Calculated properties

HSE06 gives a selenium-for-arsenic substitution in chalcopyrite BeSiAs₂ (substituted fraction x = 1/16) a theoretical energy gap between occupied and unoccupied states of 0.000 eV.